{"compound": "MgTaRu2", "space_group": "No. 225", "method": "v2-sregTM", "DOS near E_F (about ±0.4 eV) [states/eV per atom]": 0.724}
{"compound": "ZnIn2VO6", "space_group": "No. 1", "system": "point defect N(O) (site 3 of 6), substitution level 1/18", "method": "r2SCAN", "substitutional energy [eV]": 3.2}
{"compound": "Pd2AuZn3", "space_group": "No. 123", "method": "HSE06", "formation enthalpy [eV atom⁻¹]": -0.6}
{"compound": "Ti4FeNi", "space_group": "No. 123", "method": "r2SCAN+rVV10", "V/N [Å³ per atom]": 14}
{"compound": "CoRu3Ni3", "space_group": "No. 44", "method": "r2SCAN", "magnetic moment [μ_B/atom]": 0.6}
{"compound": "TiCr2", "space_group": "No. 227", "system": "point defect Co(Ti), substitution level 1/8", "method": "PET-OMat-S (machine-learned potential)", "substitutional energy [eV]": 1.2}
{"compound": "Mg3Be3NiO8", "space_group": "No. 12", "method": "HSE06", "calculated band gap [eV]": 3.3}
{"compound": "ScWF6", "space_group": "No. 225", "system": "neutral point defect H(i), 32-atom supercell", "method": "mBEEF", "DOS near E_F (about ±0.4 eV) [states/eV per atom]": 0.959}